Calculated properties

Q: What does HSE12s give for the (100) facet of Ga2ZnMgSr [I-4m2, #119] (thickness t = 6.5 Å)?
A: The near-Fermi-level density of states (DOS, window half-width ≈ 0.2 eV) is 0.534 states/eV per atom.